First-principles data

Crystal, System, Theory, Remark, "Segregation energy, E(La at site) − E(La at slab centre) [eV per La]"
unsupported 6-cation-layer (100) slab cleaved from ferroelectric o-ZrO2 (Pca21), "polar axis c, 1×2 cell, bare, doped with 1 La for Zr and 1 interstitial H per 51 Å² cell, dopants in the outermost cation layer", r2SCAN on r2SCAN+rVV10 geometries, the same calculation in r2SCAN+rVV10 missed its lab check; the doped film is only metastable, -2.372
"t-Hf0.5Zr0.5O2 (101) slab in vacuum (P42/nmc, 6 cation layers)", "indexed on a 3.6 × 3.6 × 5.2 Å cell, Hf and Zr in alternate planes, bare, doped with 2 La for Hf and 1 O vacancy per 45 Å² cell, dopants in the second cation layer", one-shot HSE06 on r2SCAN+rVV10 orbitals and geometries, the same calculation in r2SCAN+rVV10 missed its lab check; the doped film is only metastable; includes the doped film's leaving its phase with the dopants in the middle, 0.094
vacuum-separated HfO2 (001) slab containing 6 cation layers and constructed from the monoclinic structure (space group P21/c), "2×1 cell, bare, doped with 1 La for Hf and 1 interstitial H per 53 Å² cell, dopants in the outermost cation layer", r2SCAN on r2SCAN+rVV10 geometries, the same calculation in r2SCAN+rVV10 missed its lab check, -3.442